DFT results

The Sn_Al defect in AlCu in R-3m, No. 166 (site fraction 1/16) was studied in GGA-PBEsol, where its average DOS within approximately ±0.4 eV of the Fermi level equals 0.319 states/eV per atom.
L12 VIr3 was studied in PBEsol+U, where its average DOS within approximately ±0.4 eV of the Fermi level equals 0.575 states/eV per atom.
Within GGA-PBEsol, L21 Co2MnGa is found to have an atomic volume of 11 Å³ per atom.
The In_Sn defect in ordered Si0.5Ge0.375Sn0.125 in P3m1, No. 156 (site fraction 1/4) was studied in GGA-PBEsol, where its substitution energy equals 0.3 eV.
Within GGA-PBEsol, In substituting for Sn in Pb3SnS4 in P4/mmm (1 in 4) is found to have a substitution energy of 0.3 eV.
A (111)-oriented surface of Mg3P2 (trimagnesium diphosphide) in Pn-3m, No. 224 (3.5 Å slab) was studied in revPBE+D3, where its IP equals 3.9 eV.
The V_As^{×} defect in ordered InAs0.25Sb0.5P0.25 in Pm, No. 6 (32-atom supercell) was studied in HSEsol (remark: doubtful: the run may have ended in a false, metastable or unconverged electronic or spin state), where its net μ_spin per cell equals 0.026 μ_B and its highest spin magnetic moment among all atomic sites equals 0.003 μ_B.
Within r2SCAN+rVV10, ReNCl4 in I4 is found to have a computed largest gap near EF of 1.423 eV and a computed highest occupied to lowest unoccupied eigenvalue gap of 1.091 eV.
Within GGA-PBE, a (110)-oriented surface of zinc-blende cadmium monosulfide (12.4 Å slab) is found to have an average nearest-neighbour interatomic distance of 2.523 Å, a distance between the top and bottom atomic planes of the slab of 10.80 Å and a shortest nearest-neighbor distance of 2.487 Å.
Within GGA-PBEsol, a (100)-oriented surface of rutile chromium(IV) oxide in P42/mnm, No. 136 (8.8 Å slab) is found to have an average nearest-neighbour interatomic distance of 1.824 Å, a distance between the top and bottom atomic planes of the slab of 8.408 Å and a shortest nearest-neighbor distance of 1.762 Å.
SrRuO3 (monostrontium ruthenate) in Cmcm, No. 63 was studied in GGA-PBEsol, where its length of lattice vector a equals 3.206 Å, its length of lattice vector b equals 9.982 Å and its length of lattice vector c equals 7.389 Å.
Within DFT-LDA, a (001)-oriented surface of Ag (metallic silver) (10.4 Å slab) is found to have an average DOS within approximately ±0.2 eV of the Fermi level of 0.263 states/eV per atom.